Computed values

We ran transition-state theory on RPBE//r²SCAN+rVV10 on the etch step (*Si)2SiCl2 → the surface without it + SiCl2(g) (SiCl2 leaving; once the site has reacted with 1 HCl) on (2×1) Si(100) with Cl on every dimer atom, one each (1.18 nm^2 surface supercell) (remark: r2SCAN+rVV10 missed its lab check on barriers; includes the strain of a crowded layer; the products lie above the transition state) and found that its log10 of the rate constant of crossing the barrier in s⁻¹ (25 °C) is -15.0, its log10 of the rate constant of crossing the barrier in s⁻¹ (250 °C) is -2.7 and its log10 of the rate constant of crossing the barrier in s⁻¹ (600 °C) is 3.9.
When the reaction Si-N + NH3 → Si-NH2 + H-N of one molecule with one Si-N bond in amorphous Si2N2O (at one 1.72 Å bond picked as typical, with the attacked Si bonded to 4 N, and the leaving N to 3 Si at angles of 118° and 128° to the bond) is calculated with r²SCAN+rVV10 (remark: a learned potential made the glass), the calculated gap of the cell at Γ (before the molecule comes) is 3.21 eV and the calculated gap of the cell at Γ (with the molecule beside it, before it reacts) is 3.43 eV.
When a Ca-on-Ga substitution (Ca_{Ga}) in wurtzite GaN (most stable configuration of each charge state) is calculated with HSE06 hybrid DFT (remark: not checked against measurements), the relaxation volume (charge 0) is 11.4 Å³, the slope of the formation energy with tensile biaxial strain in the (001) plane (charge 0) is -242 meV/%, the slope of the formation energy with tensile strain under uniaxial stress along [100] (charge 0, minimum over orientations) is -85 meV/% and the slope of the formation energy with tensile strain under uniaxial stress along [100] (charge 0, maximum over orientations) is -80 meV/%.
When a free pair of neutral chlorine and iodine atoms (spin-polarized (unrestricted), lowest state found) is calculated with scalar-relativistic LDA (remark: unlike r2SCAN's), the net number of unpaired spins (0.6 Å apart) is 2 and the net number of unpaired spins (0.9 Å apart) is 0.00.
When an O atom (bonded to 1 Ga and 3 Zn; 2.62 Å from the defect) at an O vacancy holding one H (charge -1; as H on metal; the missing O was bonded to 1 In, 1 Ga and 2 Zn; nearest metals Ga at 1.7 Å, Zn at 2.0 Å, Zn at 2.4 Å, In at 3.1 Å and Ga at 3.2 Å) in am-InGaZnO4 is calculated with r2SCAN meta-GGA (remark: such values missed their lab check; a learned potential made the glass; it may ionize in a larger cell; metals trap two of the electrons, and in HSE06 such forms are almost never as stable as charge +1; the sign means little, as η is near 1), the quadrupole coupling C_Q of ¹⁷O is -1.61 MHz and the field-gradient asymmetry η is 0.98.
We ran scalar-relativistic Hartree-Fock on a free pair of neutral gallium and lead atoms (most stable electronic state found, E = 0 for the dissociated atoms) (remark: not checked against measurements) and found that its interaction energy (0.8 Å apart) is 558.6 eV, its interaction energy (0.9 Å apart) is 347.5 eV and its interaction energy (1 Å apart) is 218.1 eV.
We ran ωB97M-V//r²SCAN+rVV10 on the reaction Ge2H6(g) + H* → GeH3* + GeH4(g) (exchange with a surface group; the molecule's Ge atom gives one of its own H atoms to the leaving group, and takes the surface's) at a surface Si atom on H-passivated Si0.5Ge0.5(001)-(2×1) strained to the Si lattice constant (−2.0%) (periodic surface cell, 2.36 nm²) (remark: not checked against measurements; a lower path may exist; one random arrangement of the alloy) and found that its activation barrier (from the adsorbed state) is 1.94 eV, its transition-state energy (relative to the separated reactants) is 1.44 eV, its reverse barrier (from the adsorbed products) is 1.81 eV and its overall barrier (largest rise from any state to a later one, desorption included) is 1.94 eV.
When B bound to the Ta vacancy in TaC in No. 225 (B coordination: 3 C, incl. E_f(V_Ta) vs. elemental Ta, B source: B2H6, H2 released) is calculated with PBEsol on rescaled r²SCAN geometries (remark: not checked against measurements), the solution energy (without zero-point energy) is 4.48 eV and the solution energy (with zero-point energy from r2SCAN) is 4.16 eV.